{"formula": "VTiC2", "sg": "P4/mmm", "xc": "DFT-LDA", "remark": "without LO-TO splitting", "ω_max(Γ) [cm⁻¹]": 709}
{"formula": "AuNiSn2", "sg": "P-31m", "xc": "GGA-PBE", "atomic volume [Å3/atom]": 20.9}